Calculated properties

We ran r²SCAN+rVV10 on one Ne atom in carbon-doped oxide (SiCOH) with one CH3 for every three Si (amorphous Si₃₀C₁₀O₅₅H₃₀ model) (TS geometry at one supercell's bottleneck, centred 2.1 Å from the nearest atom of the empty host, with a closest Ne–H contact of 2.25 Å) (remark: the glass is a bond-switching model) and found that its Bader effective charge of neon is -0.03 e, its largest atomic displacement u_max (glass atoms only) is 0.43 Å and its glass strain energy is 0.08 eV. When one Ne atom in amorphous Si₂₈B₆P₄O₇₅ (BPSG, 3 B : 2 P : 14 Si) (static, min.-energy site, 1 cell, d(center–nearest atom) = 2.86 Å in pristine glass, min. contact d(Ne···O) = 2.88 Å) is calculated with r²SCAN+rVV10 (remark: the glass is a bond-switching model), the Bader effective charge of neon is -0.01 e, the largest atomic displacement u_max (glass atoms only) is 0.02 Å and the glass strain energy is 0.00 eV.